{"formula": "monoclinic zirconium oxide", "case": "N(O)–F(i), charge -1, spin 1/2, on the O site with 3 Zr at a mean 2.09 Å, about C1 symmetry, nucleus: Zr with 6 O at 2.08 to 2.32 Å, 1 N at 2.12 Å and 1 F at 2.28 Å, 2.12 Å from the atom with the most spin", "xc": "DD-PBE0 on HSE06 geometries", "remark": "this charge is never the stable one; the isotropic part is numerically unsure by about 3 MHz; the isotropic part lacks core polarization", "isotropic ⁹¹Zr hyperfine coupling a [MHz]": -6.36}
{"formula": "HZO", "sg": "Pc", "case": "W(Hf)–Vac(Hf), polar orthorhombic phase, Hf and Zr in alternate (001) planes, charge -1, spin 1/2, about C1 symmetry, nucleus: Zr with 7 O at 2.03 to 2.30 Å, 4.17 Å from the atom with the most spin", "xc": "HSE06", "remark": "this charge is never the stable one; the isotropic part is numerically unsure by about 3 MHz; the isotropic part lacks core polarization", "isotropic ⁹¹Zr hyperfine coupling a [MHz]": -15.0}
{"formula": "HfO2", "sg": "Pca21", "case": "C on O's site next to Zr on Hf's site, charge +1, spin 1/2, on the O site with 4 Hf at a mean 2.18 Å, about C1 symmetry, nucleus: Zr with 7 O at 1.97 to 2.80 Å and 1 C at 2.25 Å, part of the defect, 2.25 Å from the atom with the most spin", "xc": "PBEsol on HSE06 geometries", "remark": "the isotropic part is numerically unsure by about 3 MHz; the electron may be partly the host's own; the isotropic part lacks core polarization", "isotropic ⁹¹Zr hyperfine coupling a [MHz]": 6.67}
{"formula": "zirconium orthosilicate", "sg": "I4_1/amd", "case": "Y(Zr) defect, charge 0, spin 1/2, about C1 symmetry, nucleus: Zr with 8 O at 2.06 to 2.31 Å, 2.13 Å from the atom with the most spin", "xc": "HSE06", "remark": "the defect's images may have set the spin's place; the isotropic part is numerically unsure by about 3 MHz; the isotropic part lacks core polarization", "isotropic ⁹¹Zr hyperfine coupling a [MHz]": 10.9}